DFT results

TiMo2Ga9 [Fmmm] by HSE06 -> formation energy per atom -0.23 eV per atom
Mg2Pb2PAs3 [C2] by PBEsol -> formation energy per atom -0.09 eV per atom
ScAs3Se6 [R3m] by mBEEF (remark: doubtful: it includes the strain energy of another functional's geometry) -> formation energy per atom -0.45 eV per atom
Cu$_{2}$Ag [Cmcm] by r2SCAN -> formation energy per atom 0.11 eV per atom
Cs6AgAuO2 [P-6m2] by SevenNet-0+D3(BJ) (machine-learned potential) -> formation energy per atom -0.68 eV per atom
ordered In$_{2.5}$Ga$_{0.5}$Te$_{2}$ [C2/m] by r2SCAN -> formation energy per atom -0.31 eV per atom
YScIrZn [F-43m] by PBEsol -> formation energy per atom -0.61 eV per atom
Ga$_{2}$B$_{2}$N$_{2}$SbAs [Cm] by optB88-vdW (remark: doubtful: it includes the strain energy of another functional's geometry) -> formation energy per atom -0.08 eV per atom
In$_{4}$GaP$_{4}$As [Imm2] by r2SCAN -> formation energy per atom -0.38 eV per atom
ScIr$_{2}$Pb [Fm-3m] by r2SCAN -> formation energy per atom -0.34 eV per atom
La$_{2}$MoWN$_{6}$ [Pm] by PBEsol -> formation energy per atom -1.07 eV per atom
Si$_{5}$CGe$_{4}$ [I-4m2] by LDA (remark: doubtful: it includes the strain energy of another functional's geometry) -> formation energy per atom 0.22 eV per atom
InSc [P4/mmm] by AM05 (remark: doubtful: it includes the strain energy of another functional's geometry) -> formation energy per atom -0.48 eV per atom
Ca$_{2}$Cd$_{2}$SiGe [Imma] by BEEF-vdW (remark: doubtful: it includes the strain energy of another functional's geometry) -> formation energy per atom -0.34 eV per atom
MnFeIrSn [Pmmm] by MACE-MPA-0 (machine-learned potential) -> formation energy per atom -0.03 eV per atom
In$_{2}$GaAlSb$_{4}$ [Amm2] by r2SCAN+D4 (remark: doubtful: it includes the strain energy of another functional's geometry) -> formation energy per atom -0.21 eV per atom
CoPSe [P2$_{1}$3] by LDA -> formation energy per atom -0.60 eV per atom
LaAuCdSb2 [P3m1] by rVV10 -> formation energy per atom -0.57 eV per atom
Zn2CoSn [P63/mmc] by BLYP (remark: doubtful: it includes the strain energy of another functional's geometry) -> formation energy per atom 0.16 eV per atom
RbKNaRhH$_{6}$ [P3m1] by HSE06 -> formation energy per atom -0.42 eV per atom
HfTiNi$_{2}$W$_{2}$ [Imm2] by HSE06 -> formation energy per atom 0.03 eV per atom
RuCo$_{2}$Ag [P3m1] by optB86b-vdW -> formation energy per atom 0.30 eV per atom
TaRu$_{5}$ [Cmmm] by RPA@r2SCAN -> formation energy per atom -0.08 eV per atom
RuCu$_{2}$ [Cmcm] by PBEsol -> formation energy per atom 0.28 eV per atom
YZn$_{2}$Al$_{3}$ [P6/mmm] by LDA -> formation energy per atom -0.27 eV per atom
ZrTeS$_{4}$ [P2/m] by rVV10 -> formation energy per atom -0.86 eV per atom
Hf3C2N [I4/mmm] by HSE06 -> formation energy per atom -1.36 eV per atom
antiperovskite Sr$_{3}$SnO by PBEsol -> formation energy per atom -1.59 eV per atom
ordered GaAs$_{0.25}$P$_{0.75}$ [P-43m] by PBEsol -> formation energy per atom -0.38 eV per atom
Ga$_{3}$SbN$_{3}$As [P3m1] by SCAN+rVV10 -> formation energy per atom -0.35 eV per atom
AuZn [I41/amd] by PBEsol -> formation energy per atom -0.23 eV per atom [lab value: AuZn (Pm-3m): formation enthalpy = -46.1 kJ/mol (298 K)]
CsNbS$_{2}$ [P-6m2] by MACE-MPA-0+D3(BJ) (machine-learned potential) -> formation energy per atom -1.21 eV per atom